DFT results

Calculations on self-trapped holes (a peroxide at charge +2) in amorphous In2O3 (on atoms within a few Å of an O site at the top of the valence band, originally bonded to In at 2.03 Å, In at 2.07 Å, In at 2.07 Å) with DD-PBE0 (remark: a learned potential made the glass; not checked against measurements, and a related check on crystals missed; a single hole may be bound too weakly; one site in one model) yield a trap depth E_c − E_t (2+/1+) of 0.87 eV, a trap depth E_c − E_t (1+/0) of 1.77 eV, a trap level E_t − E_v (2+/1+) of 1.79 eV and a trap level E_t − E_v (1+/0) of 0.89 eV. Calculations on the etch step *NiCl + *Cl → NiCl2(g) (the Ni is an adatom, and takes Cl from the terrace) on NiAl(110) with 4.3 Cl per nm² on its terrace (0.92 nm² cell) with r2SCAN+rVV10 yield a ZPE correction to the activation energy (from the start of the reaction path) of 0.00 eV. Calculations on Nb on Hf's site in monoclinic HfO2 (P21/c) (charge +1) with r²SCAN (remark: such values missed their lab check) yield an O 1s XPS binding energy shift from the pristine host (initial-state approximation, one atom 1.9 Å away from the defect center) of 0.94 eV, an O 1s XPS binding energy shift from the pristine host (initial-state approximation, one atom 2.0 Å away from the defect center) of 0.73 eV, an O 1s ΔBE (initial state, defective minus perfect crystal, 3-atom average at 2.1 Å from the defect center) of 0.54 eV, an oxygen 1s initial-state core-level shift (CLS) in binding energy with respect to the pristine crystal, for the one atom with the lower value among 2 inequivalent types 2.2 Å from the center of the defect of 0.24 eV, an initial-state O 1s core-level binding energy shift relative to the pristine crystal for an atom 2.2 Å from the defect center (higher value of 2 inequivalent site types at that distance) of 0.45 eV and an O 1s XPS binding energy shift from the pristine host (initial-state approximation, one atom 3.6 Å away from the defect center) of 0.16 eV. Calculations on the fragmentation SiHN(CH3)2(a) → N(CH3)2(a) + SiH(a) on (210)-oriented HfSi with silicon termination (axis convention b < c < a) with r2SCAN+rVV10//rev-vdW-DF2 (remark: the same calculation in rev-vdW-DF2 missed its lab check) yield an activation energy from the adsorbed reactant of 1.11 eV. With RPBE-D3//r2SCAN+rVV10, we obtain for NiCp2 adsorbed on bare anatase TiO2(101) (molecular adsorbate, areal density 0.86 nm⁻²) (remark: not checked against measurements; the gap nearly closes, so it's sensitive to the cell and method) an adsorption energy E_ads (negative = exothermic) of -0.70 eV. With r²SCAN, we obtain for an interstitial hydrogen atom in 4H-carborundum (P6_3mc) (4H polytype, charge state +1, point group Cs) a hydrogen–carbon bond distance in the defect center of 1.112 Å and a total spin moment m_spin of 0 μ_B. Calculations on wurtzite Ga0.75Sc0.25N doped with 4.17% In on the cation sites (unstressed single-domain crystal, disorder represented by a single Ga34Sc12In2N48 quasirandom cell) with LDA (remark: not checked against measurements) yield an elastic modulus C11 of 297 GPa, an elastic modulus C12 of 144 GPa, an elastic modulus C13 of 124 GPa, an elastic modulus C33 of 264 GPa and an elastic modulus C44 of 77 GPa. With r2SCAN+rVV10, we obtain for a parallel-plate capacitor of wurtzite-type Al0.67Sc0.33N(0001) with both Al(111) plates grounded (8 cation planes thick, ordered alloy with zigzag chains of the rarer cation, fcc Al strained to fit the film, abrupt single-domain model, with 1 N removed and 1 O added for each outermost cation at its top interface, polarized away from the top interface) (remark: not checked against measurements; an electrode reconstructed in the reference capacitor; includes any change in the interface's reconstruction) an energy change from the stoichiometric interface (relative to N2 and O2 at 0 K, uncorrected) of -2.42 eV per N replaced. With ωB97M-V/SMD//B3LYP-D4, we obtain for the first transition state in the aqueous cleavage of the B-O bond of [B(OH)F2-OSiH3]⁻ (a cluster model of borosilicate glass) by OH⁻ (3 further explicit waters, etchant at 1 mol/L, dissociative path; at this point: B-O breaks) (remark: continuum solvation is poor at so high a charge) a WBI(B–O_leaving) of 0.15, a q_IAO(central B) of 0.98 e and an IAO partial charge of the leaving oxygen atom of -1.03 e. Calculations on the gas-phase dissociation Al(iPr)2 → Al(iPr) + iPr with CCSD(T)//ωB97X-D3(BJ) (remark: not checked against measurements) yield a BDE at 0 K of 1.45 eV. With r2SCAN+rVV10, we obtain for single Mg atom on freestanding monolayer 1H-WSe2 with a V_W defect (remark: this method missed its lab check) a depth of the deepest binding site below the free-atom energy (positive if bound) of 4.99 eV, a formation energy at the most stable site, referenced to bulk Mg of -3.17 eV and an energy relative to an adatom on the pristine sheet at its deepest site of -4.72 eV. Calculations on a pair of neutral V and Hg atoms in vacuum (lowest-energy electronic solution found) with scalar-relativistic r2SCAN yield an E_HOMO at R = 0.7 Å of -3.70 eV, an E_HOMO at R = 0.8 Å of -2.75 eV, an E_HOMO at R = 0.9 Å of -2.46 eV, an E_HOMO at R = 1 Å of -2.62 eV, an E_HOMO at R = 1.1 Å of -2.92 eV and an E_HOMO at R = 1.2 Å of -4.56 eV.